Calculated properties

Crystal & Space group & System & Theory & Remark & Result \\
\hline
TiNb4S4 & Cm & (10-1) surface & RPBE & - & RPBE ΔE_ads(*H) -0.02 eV \\
Mg2 O7 Zn5(10-1) surface & P2_1 & - & RPBE & - & RPBE ΔE_ads(*H) 0.35 eV \\
Au2 Ta3(001) surface & I4/mmm & slab: large & RPBE & - & RPBE ΔE_ads(*H) 0.10 eV; RPBE ΔE_ads(*Cl) -0.73 eV; RPBE adsorption energy of H relative to that of Cl 0.83 eV \\
Hg2 Pt3 Zn2(001) surface & C2/m & - & RPBE & relaxed again to a volume 12% larger than its try's & RPBE ΔE_ads(*H) 0.11 eV; RPBE ΔE_ads(*S) -0.10 eV; RPBE adsorption energy of H relative to that of S 0.21 eV \\
Pd1 Pt1 Se2(001) surface & P4_2/mmc & slab: large & RPBE & - & RPBE ΔE_ads(*H) 0.17 eV; RPBE ΔE_ads(*S) 0.85 eV; RPBE adsorption energy of H relative to that of S -0.67 eV \\
Al1 Mo1 Si1 & P3_212 & - & RPBE & - & RPBE ΔE_ads(*H) -0.39 eV; RPBE ΔE_ads(*N) -0.88 eV; RPBE adsorption energy of H relative to that of N 0.49 eV \\
Cr5 Se8(100) surface & C2/m & slab: large & RPBE & - & RPBE ΔE_ads(*H) -0.32 eV; OH adsorption energy (RPBE) 0.88 eV; RPBE adsorption energy of H relative to that of OH -1.20 eV \\
In1 O4 V2(110) surface & I4_1/amd & slab: large & RPBE & - & RPBE ΔE_ads(*H) 0.20 eV \\
As3 Bi1 Ga6 Ge2(100) surface & Cm & - & RPBE & relaxed again to a volume 8% larger than its try's & RPBE ΔE_ads(*H) -0.19 eV; OH adsorption energy (RPBE) 0.22 eV; RPBE adsorption energy of H relative to that of OH -0.40 eV \\
Ga1 Ni2 Zn1(110) surface & Fm-3m & - & RPBE & - & RPBE ΔE_ads(*H) -0.36 eV; CH3 adsorption energy (RPBE) 1.19 eV; RPBE adsorption energy of H relative to that of CH3 -1.55 eV \\
Al1 Mn1 Pt1(0001) surface & P6_3/mmc & - & RPBE & - & RPBE ΔE_ads(*H) -0.03 eV \\
As1 Ge8 Sb2 Te5 Zr8(001) surface & P1 & - & RPBE & - & RPBE ΔE_ads(*H) 0.12 eV; OH adsorption energy (RPBE) 0.19 eV; RPBE adsorption energy of H relative to that of OH -0.07 eV \\